Simulation summary

Q: What does HSE06+D3 give for ordered MoS<sub>0.5</sub>SeTe<sub>0.5</sub> (Pm) ((001) in-plane biaxial strain of -1%)?
A: The cell volume per atom is 20.4 A^3/atom.